Simulation summary

Fr4RbBr5 (Immm), (001) surface, 12.8 Å film by r2SCAN+rVV10 → surface energy 0.25 J/m2
ordered Cd0.5Zn0.5O(100) surface (#33), 8.8-Å-thick slab by DFT (PBEsol) → electron affinity 5.09 eV
ordered Ta2W0.5Mo0.5(110) surface (#123), 4.5-Å-thick slab by hybrid DFT (HSE06) → computed band gap 0.00 eV
PdNi2Sn4 (R-3m), (10-11) surface, 10.6 Å film by AM05 → work function 4.20 eV
Pd5Al2 (#15) by PET-MAD-S 1.6 (machine-learned potential) (remark: without LO-TO splitting) → top optical phonon 305 cm-1
PdPtSn4 (#123) by DFT (r2SCAN) → volume 22.8 Å³/atom
MgPt2Ga (#194), neutral Mg vacancy, supercell size: 32 atoms, reference: pure elements by PET-OMat-S (machine-learned potential) → defect formation energy 2.93 eV
AgBrCl, neutral Br-on-Cl antisite in a sheet, simulation box of 36 atoms by DFT (r2SCAN) → height between the outermost atoms 3.241 Å, mean outward shift of the defect site's first shell of neighbours 0.000 Å, largest shift of a host atom 0.046 Å
Ti5Ta3C4 (#8) by DFT (r2SCAN) → lattice constant a 10.54 Å, lattice constant b 6.122 Å, lattice constant c 6.094 Å
Ti3AuAl2 (P4/mmm), (110) surface, 8.0 Å film by r2SCAN+SOC → surface energy 1.80 J/m2
In7GaAs6Sb2 (#6), Hg-on-In substitution (site 6 of 7), 1 out of 14 by MACE-MPA-0 (machine-learned potential) → substitution energy 0.69 eV
ordered W0.625Mo0.375 (#155), neutral N in an interstitial position, simulation box of 32 atoms by DFT (PBEsol) → density of states within about 0.4 eV of the Fermi level 0.575 states/eV per atom
Ga2PAs (Pca21), (100) surface, 10.2 Å film by DFT (PBEsol) → computed smallest direct gap 0.829 eV; vs measured: GaP0.5As0.5 (alloy, F-43m): smallest direct gap = 2.04 eV (polycrystal, 1e+17 carriers per cm³, 300 K, electroreflectance)
BaO8Cl2 (#70), neutral O vacancy (2-fold site), supercell size: 44 atoms, reference: pure elements by DFT (PBEsol) → defect formation energy 0.31 eV
Mg6PtGa2(10-10) surface (#189), 13.4-Å-thick slab by DFT (PBEsol) (remark: doubtful) → density of states within about 0.2 eV of the Fermi level 0.357 states/eV per atom
Fe6Co(101) surface (#139), 8.3-Å-thick slab by BEEF-vdW → net moment 2.50 μB/atom
CsZnBr3 (C2/m), (110) surface, 7.7 Å film by DFT (PBEsol) → surface energy 0.09 J/m2
In2Ga4Te3Se3 (#8), 2D form, thickness 1 layer by r2SCAN+D3(BJ) → hole mass (harmonic mean over directions) 0.536 m_e
Zr2TiPdTe8 (#6), 2D form, 2-layer by TM → work function 4.76 eV
K2HfH6 (#189) by hybrid DFT (HSE06) → computed widest gap near the Fermi level 4.868 eV, computed gap between filled and empty levels 4.868 eV
SrCu3Si2 (P63/mmc), (10-10) surface, 7.0 Å film by hybrid DFT (HSE06) → density of states within about 0.2 eV of the Fermi level 0.332 states/eV per atom
KLaS2 (#166), Bi-on-La substitution, 1 out of 7 by hybrid DFT (HSE06) → substitution energy 5.07 eV
DyAu2In(110) surface (#225), 4.9-Å-thick slab by DFT (PBEsol) (remark: doubtful) → density of states within about 0.2 eV of the Fermi level 1.962 states/eV per atom
Mn2FeB2 (P4/mbm), S substituting for B, 12.5% S by DFT (r2SCAN) → lattice constant a 5.562 Å, lattice constant c 3.059 Å, mean distance from the doped site to its nearest neighbour 1.986 Å, change in volume per atom 5.972 %
ZrTa2Al4 (I4/mmm), (101) surface, 4.2 Å film by DFT (LDA) → density of states within about 0.2 eV of the Fermi level 0.929 states/eV per atom
Sc2Mn3ZnCd3 (#8) by DFT (r2SCAN) → computed band gap 0.00 eV
Ge7Si2C3 (Cm), neutral Ge vacancy (site 1 of 7), 36-atom cell by DFT (r2SCAN) → density of states within about 0.4 eV of the Fermi level 0.091 states/eV per atom
L12 Ni3Fe (Pm-3m) by DFT (PBEsol) → density of states within about 0.2 eV of the Fermi level 0.742 states/eV per atom, mean Fermi velocity 2.972 10⁵ m/s, spin polarisation near the Fermi level -57.50 %, largest spin moment on one atom 2.870 μB; vs measured: ordered moment = 2.99 μB (Cu3Au type, for Fe, ordered state)
Ag2CuPTe4 (I-4), Au substituting for Cu, 1 in 4 by DFT (PBEsol) → computed gap between filled and empty levels 0.000 eV
ScPdAuZn (#216), neutral Pd-on-Zn antisite, simulation box of 32 atoms by v2-sregTM → density of states within about 0.4 eV of the Fermi level 0.491 states/eV per atom
In3GaAl4P8 (#156), Ge-on-Al substitution (site 2 of 4), 1 out of 12 by DFT (LDA) (remark: doubtful: it includes the strain energy of another functional's geometry) → substitution energy 1.71 eV
Hf2Ti3Ge4(100) surface (#14), 12.9-Å-thick slab by DFT (PBEsol) → work function 4.86 eV